## Pt2ZrAl [P63/mmc]
DFT (r2SCAN) results
mean interband ε2 from 800 to 2500 nm: 14

## SrCo<sub>2</sub>AsP [I4mm]
DFT (r2SCAN) results
mean interband ε2 from 800 to 2500 nm: 21

## Ta5Ir4Au [P4/mmm]
DFT (r2SCAN) results
mean interband ε2 from 800 to 2500 nm: 27

## CaCuAuSi<sub>2</sub> [I-4m2]
DFT (r2SCAN) results
mean interband ε2 from 800 to 2500 nm: 18

## Ca<sub>3</sub>Pt<sub>9</sub>GeB<sub>2</sub> [P-3m1]
DFT (r2SCAN) results
mean interband ε2 from 800 to 2500 nm: 27

## TaNb2Si2 [P4/mbm]
DFT (r2SCAN) results
mean interband ε2 from 800 to 2500 nm: 37

## Cr<sub>3</sub>Ni<sub>5</sub> [Cmmm]
DFT (r2SCAN) results
mean interband ε2 from 800 to 2500 nm: 48

## La<sub>3</sub>AgIn<sub>2</sub> [P4/mmm]
DFT (r2SCAN) results
mean interband ε2 from 800 to 2500 nm: 35

## Cu<sub>2</sub>Ag<sub>3</sub> [C2/m]
DFT (r2SCAN) results
mean interband ε2 from 800 to 2500 nm: 6.4

## CaLaIrGe<sub>2</sub> [C2/m]
DFT (r2SCAN) results
mean interband ε2 from 800 to 2500 nm: 21

## Zr<sub>2</sub>AsTe [P6<sub>3</sub>/mmc]
DFT (r2SCAN) results
mean interband ε2 from 800 to 2500 nm: 28

## MoGa<sub>5</sub> [P6<sub>3</sub>22]
DFT (r2SCAN) results
mean interband ε2 from 800 to 2500 nm: 32

## Pd<sub>6</sub>AuZn<sub>2</sub> [P4<sub>2</sub>/mnm]
DFT (r2SCAN) results
mean interband ε2 from 800 to 2500 nm: 50

## MoCrSi<sub>4</sub> [C2/m]
DFT (r2SCAN) results
mean interband ε2 from 800 to 2500 nm: 6.5

## Ti<sub>4</sub>Mo<sub>2</sub>C<sub>3</sub>P<sub>3</sub> [C2/c]
DFT (r2SCAN) results
mean interband ε2 from 800 to 2500 nm: 36

## Ca2Rh2Al [Immm]
DFT (r2SCAN) results
mean interband ε2 from 800 to 2500 nm: 15

## Zr2Pd4GaAl [P-3m1]
DFT (r2SCAN) results
mean interband ε2 from 800 to 2500 nm: 20

## LaScZn2Ga2 [P-3m1]
DFT (r2SCAN) results
mean interband ε2 from 800 to 2500 nm: 24

## NbAuGaAl [Pmmm]
DFT (r2SCAN) results
mean interband ε2 from 800 to 2500 nm: 17

## LuHfH<sub>4</sub> [P4/mmm]
DFT (r2SCAN) results
mean interband ε2 from 800 to 2500 nm: 20

## Ca<sub>2</sub>IrSb<sub>2</sub> [C2/m]
r2SCAN+rVV10 results
mean interband ε2 from 800 to 2500 nm: 18

## FePd<sub>6</sub>Ag [P4/mmm]
DFT (r2SCAN) results
mean interband ε2 from 800 to 2500 nm: 42

## Pd<sub>2</sub>CuAg [P4/mmm]
DFT (r2SCAN) results
mean interband ε2 from 800 to 2500 nm: 21

## Mg4Rh2AlSi [P-6m2]
DFT (r2SCAN) results
mean interband ε2 from 800 to 2500 nm: 16

## HfZrMnRu [P4mm]
DFT (r2SCAN) results
mean interband ε2 from 800 to 2500 nm: 30

## V<sub>4</sub>Mn<sub>3</sub>Ir [Pmmm]
DFT (r2SCAN) results
mean interband ε2 from 800 to 2500 nm: 35

## CuAg<sub>12</sub>In<sub>3</sub> [P4/mmm]
DFT (r2SCAN) results
mean interband ε2 from 800 to 2500 nm: 31

## Pd<sub>6</sub>Zn [R-3m]
DFT (r2SCAN) results
mean interband ε2 from 800 to 2500 nm: 45

## ScMgAl [P6<sub>3</sub>/mmc]
DFT (r2SCAN) results
mean interband ε2 from 800 to 2500 nm: 30

## Ta4Sn [C2/m]
DFT (r2SCAN) results
mean interband ε2 from 800 to 2500 nm: 46

## IrZn<sub>2</sub>Al [I4/mmm]
DFT (r2SCAN) results
mean interband ε2 from 800 to 2500 nm: 7.4

## La<sub>2</sub>AgZn<sub>4</sub>Si<sub>3</sub> [P-4m2]
DFT (r2SCAN) results
mean interband ε2 from 800 to 2500 nm: 32